DFT results

| Compound | System | Method | Remark | Isotropic part of the ²⁹Si hyperfine tensor [MHz] | b(²⁹Si) (A∥ = a + 2b) [MHz] |
|---|---|---|---|---|---|
| Si-I | Zr(i) center, charge +2, spin 1, about C3v symmetry, nucleus: Si with 4 Si at 2.33 to 2.36 Å, 4.85 Å from the atom with the most spin, mean of 3 alike | HSE06 | the isotropic part lacks core polarization | -11.4 | -0.76 |